Computed values

| compound | space group | theory | result | observed |
|---|---|---|---|---|
| Hg₂SiTe₄ | I4̄ | r²SCAN+rVV10 | density 6.96 g/cm³; energy above competing phases -20 meV/atom; cohesive energy 2.48 eV/atom | - |
| PtIrTeSe₃ | P2/m | r2SCAN | density 9.09 g/cm³; energy above competing phases 40 meV/atom; cohesive energy 4.17 eV/atom | - |
| CdAu₂SnS₄ | P4̄2c | r2SCAN | density 6.09 g/cm³; energy above competing phases 39 meV/atom; cohesive energy 3.26 eV/atom | - |
| Ir2Si3 | P21/m | r2SCAN | density 10.72 g/cm³; energy above competing phases 74 meV/atom; cohesive energy 6.26 eV/atom; states at Fermi level 0.14 per eV per atom | - |
| Sn₄O₃S | R3 | r²SCAN+rVV10 | density 5.64 g/cm³; energy above competing phases 172 meV/atom; cohesive energy 4.24 eV/atom | - |
| NaSr₃CBr₃ | I4₁32 | r2SCAN | density 3.99 g/cm³; energy above competing phases 101 meV/atom; cohesive energy 3.57 eV/atom | - |
| Ta₄CoSi | P4/mbm | r2SCAN | density 14.29 g/cm³; energy above competing phases 21 meV/atom; cohesive energy 7.29 eV/atom; states at Fermi level 0.64 per eV per atom | - |
| Be₄Si | I4/m | r2SCAN | density 2.23 g/cm³; energy above competing phases 307 meV/atom; cohesive energy 3.67 eV/atom; states at Fermi level 0.30 per eV per atom | - |
| Sr₂HfO₄ | P4₂/ncm | r2SCAN | density 6.51 g/cm³; energy above competing phases 11 meV/atom; cohesive energy 6.49 eV/atom | - |
| hollandite TiO2 | I4/m | r²SCAN+U | density 3.43 g/cm³; energy above competing phases 65 meV/atom | density = 3.46 g/cm³ (hollandite TiO2(H)) |
| Ca₂GeO₄ | Cmce | r2SCAN | density 4.42 g/cm³; cohesive energy 5.48 eV/atom | Ca2GeO4 (γ, olivine type, Pnma): density = 3.53 g/cm³ |
| Mg₂ThS₄ | Imma | r2SCAN | density 4.01 g/cm³; cohesive energy 4.85 eV/atom | - |